We ran N12 on a 2D slab of monoclinic TaMoS₂Se₂ in #10 (layer number N = 1) (remark: doubtful) and found that its work function is 5.7 eV.
When the (110) surface plane of orthorhombic Zr₅In₃ in #69 (5.1 Å thick film) is calculated with HSE12, the work function is 4.1 eV.
We ran hybrid DFT (HSE06) on a Ga-on-Pd substitution (Ga_Pd) in monoclinic PdSnSe₃ in #12 (1/6 substitution) (remark: doubtful: it includes the strain energy of another functional's geometry) and found that its substitution energy is 0.8 eV.
When the (100) surface plane of tetragonal BZrN₂Cl in #119 (7.8 Å thick film) is calculated with DFT (LDA) (remark: doubtful: it includes the strain energy of another functional's geometry), the surface energy is 0.9 J/m2.